crystal	case	theory	remark	result
nickel (111) surface with adsorbed CH3O	supercell area of 0.85 nm²	rev-vdW-DF2	not checked against measurements	mean formation energy per adsorbate (1.2 per nm², against CH4(g), H2O(g) and H2(g)) 0.54 eV; mean formation energy per adsorbate (2.4 per nm², against CH4(g), H2O(g) and H2(g)) 0.58 eV; mean formation energy per adsorbate (4.7 per nm², against CH4(g), H2O(g) and H2(g)) 0.64 eV; mean formation energy per adsorbate (5.9 per nm², against CH4(g), H2O(g) and H2(g)) 0.76 eV; mean formation energy per adsorbate (7.1 per nm², against CH4(g), H2O(g) and H2(g)) 0.85 eV; mean formation energy per adsorbate (8.3 per nm², against CH4(g), H2O(g) and H2(g)) 0.90 eV
H3PO4-promoted Si–N hydrolysis of the silicon nitride model cluster Si(NH2)F2-NH2 in water	3 added explicit waters, c(etchant) = 1 mol/L, along the associative path	r2SCAN-D4/SMD//B3LYP-D4	this method missed its lab check; in ωB97M-V/SMD it lies below a neighboring minimum, so is no barrier from that side	Gibbs energy of the fourth transition state relative to the separated reactants (H transfer, 25 °C) -94.8 kJ/mol